{"formula": "GaAs", "sg": "F-43m", "case": "Bi on As's site at the As core of the Frank partial of vacancy type, Burgers vector 1/3⟨111⟩, line along ⟨110⟩, fault plane (111), lowest core structure found, one defect per 16.0 Å of line", "xc": "HSE06 on r²SCAN geometries", "remark": "the same calculation in r2SCAN missed its lab check in Si; the clean core has a lower form, which was corrected for", "binding energy to the dislocation (positive if they attract, charge 0) [eV]": 0.80}